## Sr4PbS5 in I4/mmm
SevenNet-l3i5 (machine-learned potential) results
bulk modulus: 49 GPa

## Ti4InSiC2 in P-6m2
DFT (r2SCAN) results
bulk modulus: 153 GPa